Simulation summary

According to r2SCAN, ZrNiZn$_{5}$ [P4/mmm, #123] has an imaginary part of the interband dielectric function at 3 eV of 13 and an imaginary part of the interband dielectric function at 5 eV of 6.9.

At the r2SCAN level, ordered Hf$_{0.5}$Zr$_{0.5}$Ge$_{2}$ [Amm2, #38] shows an imaginary part of the interband dielectric function at 0.5 eV of 45, an imaginary part of the interband dielectric function at 0.75 eV of 38, an imaginary part of the interband dielectric function at 1 eV of 34, an imaginary part of the interband dielectric function at 1.25 eV of 32, an imaginary part of the interband dielectric function at 1.5 eV of 30 and an imaginary part of the interband dielectric function at 2 eV of 27.

At the r2SCAN level, YZn$_{3}$ [Cmcm, #63] shows an imaginary part of the interband dielectric function at 3 eV of 10 and an imaginary part of the interband dielectric function at 5 eV of 7.2.

At the r2SCAN level, Ca$_{2}$AgZn$_{6}$ [Fm-3m, #225] shows an imaginary part of the interband dielectric function at 3 eV of 4.7 and an imaginary part of the interband dielectric function at 5 eV of 5.1.